When KCo4O8 [I4/m] is calculated with DFT-r2SCAN, the ΔE_f is -1.4 eV atom⁻¹.
When Sr3VO5 [P1] is calculated with r²SCAN+U, the ΔE_f is -3.0 eV atom⁻¹.
We ran DFT-r2SCAN on ZrMnAu2 [P4/nmm] and found that its ΔE_f is -0.5 eV atom⁻¹.
When BaCu3Ga5 [P21/c] is calculated with DFT-r2SCAN, the ΔE_f is -0.3 eV atom⁻¹.
When Na4Li7Cu3SnTe9 [C2221] is calculated with HSEsol, the ΔE_f is -0.8 eV atom⁻¹.
When TiW7 [Im-3m] is calculated with DFT-r2SCAN, the ΔE_f is -0.1 eV atom⁻¹.
When AgGaO2 [I-42d] is calculated with r²SCAN+rVV10, the ΔE_f is -1.4 eV atom⁻¹.
When LiIr2H6 [Fm-3m] is calculated with DFT-r2SCAN, the ΔE_f is 0.0 eV atom⁻¹.
When CrF3 [P6322] is calculated with r²SCAN+U+rVV10, the ΔE_f is -3.0 eV atom⁻¹. Experiment gives CrF3 (R-3c) a formation enthalpy of -3.003 eV/atom (298 K).
When V4Si4O13 [P-1] is calculated with r²SCAN+U, the ΔE_f is -2.7 eV atom⁻¹.
When PrCoO3 [R-3c] is calculated with r²SCAN+U, the ΔE_f is -2.5 eV atom⁻¹.
We ran r²SCAN+rVV10 on Y8CoRhPd6Sb8 [F-43m] and found that its ΔE_f is -1.1 eV atom⁻¹.
When LuNi3H [Pm-3m] is calculated with DFT-r2SCAN, the ΔE_f is -0.3 eV atom⁻¹.
When Bi4B18SeS17 [P1] is calculated with r²SCAN+rVV10, the ΔE_f is -0.4 eV atom⁻¹.
When La2CuSiN4 [P21/m] is calculated with DFT-r2SCAN, the ΔE_f is -1.0 eV atom⁻¹.
We ran r²SCAN+rVV10 on CoInIrS4 [I-42d] and found that its ΔE_f is -0.6 eV atom⁻¹.
We ran DFT-r2SCAN on V8WGe [Amm2] and found that its ΔE_f is -0.1 eV atom⁻¹.
When BaAuGaSe3 [Fdd2] is calculated with DFT-r2SCAN, the ΔE_f is -1.2 eV atom⁻¹.
We ran r²SCAN+rVV10 on Fe3Co2Ni [P-3m1] and found that its ΔE_f is -0.1 eV atom⁻¹.
When GaAl2BN4 [Pc] is calculated with DFT-r2SCAN, the ΔE_f is -1.2 eV atom⁻¹.
We ran DFT-r2SCAN on MoNi2Cu [I4/mmm] and found that its ΔE_f is 0.1 eV atom⁻¹.
When SrAl3Ge2 [P-3m1] is calculated with DFT-r2SCAN, the ΔE_f is -0.4 eV atom⁻¹.
We ran DFT-r2SCAN on Ba5Mo3Tc2O15 [R-3m] and found that its ΔE_f is -2.6 eV atom⁻¹.
We ran DFT-r2SCAN on YAu3O3 [I4132] and found that its ΔE_f is -1.2 eV atom⁻¹.
When FeTiO3F [Pc] is calculated with r²SCAN+U, the ΔE_f is -2.7 eV atom⁻¹.
We ran r²SCAN+rVV10 on Y3RuSb4 [R-3m] (no spin) and found that its ΔE_f is -1.0 eV atom⁻¹.
We ran DFT-r2SCAN on Cu2Ga [P63/mmc] (no spin) and found that its ΔE_f is -0.1 eV atom⁻¹.
When Zn2InO4 [P2/m] is calculated with DFT-r2SCAN, the ΔE_f is -1.5 eV atom⁻¹.
We ran r²SCANh on Li3Tc4ON7 [P63mc] and found that its ΔE_f is -0.6 eV atom⁻¹.
When SiTeSe [P-1] is calculated with r²SCAN+rVV10, the ΔE_f is -0.3 eV atom⁻¹.
When VPdAu [C2/m] is calculated with DFT-r2SCAN, the ΔE_f is -0.2 eV atom⁻¹.
When MnMoN2 [Pbcm] is calculated with DFT-r2SCAN, the ΔE_f is -0.6 eV atom⁻¹.